compound  symmetry  functional  remark  direct-transition absorption onset at α = 1 × 10⁴ cm⁻¹ [eV]  calculated energy difference ΔE (absorption onset minus band gap) [eV]  direct-transition absorption onset at α = 10 × 10⁴ cm⁻¹ [eV]  α_dir(589 nm) [per μm]  ideal PCE at 0.5 μm absorber thickness (direct transitions only) [%]
CsDyS2  R-3m  r2SCAN+rVV10 shifted to the HSE06 gap  4f levels left out  3.62  0.63  3.77  0.00  0.6
EuInGe2O7  C2  r2SCAN shifted to the HSE06 gap  -  3.57  0.01  4.33  0.00  0.9
BaLu2Si3O10  P2_1/m  r2SCAN shifted to the HSE06 gap  -  6.95  0.37  8.00  0.00  0.0
C9H16O  P3_1  r2SCAN+rVV10 shifted to the HSE06 gap  -  7.17  0.02  8.18  0.00  0.0
LiUO2(BO3)  P2_1/c  r2SCAN shifted to the HSE06 gap  -  4.04  0.08  4.11  0.00  0.0
C5H6N4O  P2_1/c  r2SCAN+rVV10 shifted to the HSE06 gap  -  3.62  0.12  3.71  0.00  0.8
yttrium selenide fluoride  P6_3/mmc  r2SCAN shifted to the HSE06 gap  -  3.59  0.88  3.72  0.00  0.7
Mg30FeCrO32  Pmmm  r2SCAN+U shifted to the HSE06 gap  -  3.63  0.83  7.05  0.00  0.9
Cs2S2O3·H2O  C2/m  r2SCAN shifted to the HSE06 gap  -  5.60  0.08  5.67  0.00  0.0
KLiP2O6  C2/c  r2SCAN shifted to the HSE06 gap  -  8.15  0.84  9.23  0.00  0.0
C24H22CuN4O10S2  P-1  r2SCAN+rVV10 shifted to the HSE06 gap  -  4.32  1.00  4.40  0.00  0.1
La5Si2BO13  Pm  r2SCAN shifted to the HSE06 gap  -  6.33  0.20  6.58  0.00  0.0
NiBr2F8  P-1  r2SCAN+rVV10 shifted to the HSE06 gap  -  4.76  0.26  4.91  0.00  0.0
C5H12N2O  C2/c  r2SCAN+rVV10 shifted to the HSE06 gap  -  6.27  0.21  6.35  0.00  0.0
K3Tl3HgBr8  R-3m  r2SCAN+rVV10 shifted to the HSE06 gap  -  3.36  0.36  4.41  0.00  1.5
BiSnSbO6  P312  r2SCAN shifted to the HSE06 gap with spin–orbit coupling  -  3.36  0.30  3.83  0.00  1.8